Q: What does HISS give for the (10-10) surface of Al3Zn2NiY3 (No. 189) (12.0 Å film) (remark: doubtful: the k-mesh, or the interpolation on it, may be too coarse)?
A: The density of states within about 0.2 eV of the Fermi level is 0.481 states/eV per atom.

Q: What does DFT-PBEsol give for the (10-10) surface of Zr2ScN3 (No. 164) (11.1 Å film)?
A: The density of states within about 0.2 eV of the Fermi level is 0.404 states/eV per atom.

Task: estimate the DFT-PBEsol result for a (100) film of CuRh2W (about 8 Å thick ({110} on the underlying tetragonal axes), with Ag for the outermost Cu).
Answer: density of states within about 0.2 eV of the Fermi level 1.008 states/eV per atom

Task: estimate the r²SCAN+D3(BJ)+SOC result for the (110) surface of AuRu2Y3 (No. 123) (12.0 Å film) (remark: doubtful).
Answer: density of states within about 0.2 eV of the Fermi level 0.596 states/eV per atom

Task: estimate the DFT-HSE06 result for the (100) surface of Sc3PdO (I4/mcm) (12.1 Å film).
Answer: density of states within about 0.2 eV of the Fermi level 0.533 states/eV per atom

Q: What does DFT-HSE06 give for the (0001) surface of hafnium digermanide (No. 180) (21.0 Å film)?
A: The density of states within about 0.2 eV of the Fermi level is 0.367 states/eV per atom.

Q: What does DFT-r2SCAN give for a (001) film of Cr2CoTe4 (about 12 Å thick (on the ordered crystal's own axes))?
A: The density of states within about 0.2 eV of the Fermi level is 0.464 states/eV per atom, the spin polarisation near the Fermi level is 47.92 % and the largest spin moment on one atom is 3.619 μB.

Q: What does DFT-PBEsol give for the (110) surface of NiPtCoFe3 (No. 99) (3.7 Å film)?
A: The density of states within about 0.2 eV of the Fermi level is 0.933 states/eV per atom and the largest spin moment on one atom is 2.947 μB.

Q: What does rev-vdW-DF2 give for Au4Pd2Ca (No. 139)?
A: The density of states within about 0.2 eV of the Fermi level is 0.373 states/eV per atom.

Task: estimate the DFT-r2SCAN result for the (11-20) surface of GaZn2Ca3 (No. 164) (7.7 Å film).
Answer: density of states within about 0.2 eV of the Fermi level 0.721 states/eV per atom

Q: What does DFT-PBEsol give for the (100) surface of BiSn2Ga2 (No. 127) (4.3 Å film)?
A: The density of states within about 0.2 eV of the Fermi level is 0.551 states/eV per atom.

Task: estimate the DFT-r2SCAN result for a (001) film of ScHfNi (about 8 Å thick (on the ordered crystal's own axes)) (remark: doubtful: the average over energy may be far from the value at the Fermi level itself, and can even change the other way).
Answer: density of states within about 0.2 eV of the Fermi level 0.981 states/eV per atom

Task: estimate the DFT-PBEsol result for the (11-20) surface of SnTiScN (No. 186) (7.9 Å film).
Answer: density of states within about 0.2 eV of the Fermi level 0.591 states/eV per atom

Q: What does DFT-HSE06 give for Pd4IrMg5 (No. 123)?
A: The density of states within about 0.2 eV of the Fermi level is 0.237 states/eV per atom.

Q: What does DFT-r2SCAN give for the (110) surface of NiCo2Rh (No. 99) (5.4 Å film)?
A: The density of states within about 0.2 eV of the Fermi level is 0.970 states/eV per atom, the spin polarisation near the Fermi level is -65.38 % and the largest spin moment on one atom is 2.155 μB.

Q: What does SG4 give for the (10-10) surface of Al6ZrSc2 (No. 191) (13.3 Å film)?
A: The density of states within about 0.2 eV of the Fermi level is 0.472 states/eV per atom.

Q: What does BEEF-vdW give for the (110) surface of Sc3Ni2Ga (P4/mmm) (6.7 Å film)?
A: The density of states within about 0.2 eV of the Fermi level is 0.746 states/eV per atom.

Q: What does DFT-PBEsol give for the (11-20) surface of Hf3ZrC2N2 (R3m) (8.1 Å film)?
A: The density of states within about 0.2 eV of the Fermi level is 0.304 states/eV per atom.

Q: What does DFT-HSE06 give for a (10-10) film of YBa2S3 (about 14 Å thick (on the ordered crystal's own axes), with Sr for the outermost Ba)?
A: The density of states within about 0.2 eV of the Fermi level is 0.250 states/eV per atom.

Q: What does DFT-PBEsol give for the (100) surface of AlCo3Ti2 (No. 65) (8.2 Å film)?
A: The density of states within about 0.2 eV of the Fermi level is 0.688 states/eV per atom and the largest spin moment on one atom is 0.000 μB.

Task: estimate the BEEF-vdW result for the (100) surface of Pt3Au2Cu4 (C2/m) (4.0 Å film).
Answer: density of states within about 0.2 eV of the Fermi level 0.592 states/eV per atom

Task: estimate the r²SCAN+SOC result for SnRu5Hf4 (No. 123).
Answer: density of states within about 0.2 eV of the Fermi level 0.205 states/eV per atom

Q: What does SCAN+rVV10 give for CuIr4 (No. 87)?
A: The density of states within about 0.2 eV of the Fermi level is 0.812 states/eV per atom.

Task: estimate the DFT-r2SCAN result for the (10-11) surface of Sn4Cu2Ni (No. 166) (10.8 Å film).
Answer: density of states within about 0.2 eV of the Fermi level 0.385 states/eV per atom

Task: estimate the DFT-r2SCAN result for the (010) surface of SnNi2Y2 (No. 71) (5.6 Å film).
Answer: density of states within about 0.2 eV of the Fermi level 0.697 states/eV per atom

Q: What does r²SCAN+D3(BJ) give for the (10-10) surface of PdY2As2 (No. 186) (11.0 Å film)?
A: The density of states within about 0.2 eV of the Fermi level is 0.276 states/eV per atom.

Task: estimate the HISS result for Ti4AuIn3 (P4/mmm).
Answer: density of states within about 0.2 eV of the Fermi level 0.574 states/eV per atom

Task: estimate the WC result for the (100) surface of WV (No. 65) (7.7 Å film).
Answer: density of states within about 0.2 eV of the Fermi level 1.056 states/eV per atom, spin polarisation near the Fermi level 29.49 % and largest spin moment on one atom 1.723 μB

Q: What does DFT-r2SCAN give for the (100) surface of PtRuTa2 (No. 139) (6.1 Å film)?
A: The density of states within about 0.2 eV of the Fermi level is 0.991 states/eV per atom.

Task: estimate the r²SCAN+SOC result for the (110) surface of PdRuLa2 (No. 225) (10.1 Å film).
Answer: density of states within about 0.2 eV of the Fermi level 0.603 states/eV per atom

Task: estimate the DFT-PBEsol result for the (10-10) surface of SnInPt4Ba2 (No. 164) (8.0 Å film) (remark: doubtful).
Answer: density of states within about 0.2 eV of the Fermi level 0.395 states/eV per atom

Q: What does DFT (LDA) give for NiCuAl (Cmcm)?
A: The density of states within about 0.2 eV of the Fermi level is 0.304 states/eV per atom.